{"formula": "amorphous Ge₃₄S₆₆", "xc": "DFT (r2SCAN)", "remark": "a learned potential made the glass", "static dielectric constant ε0": 7.153}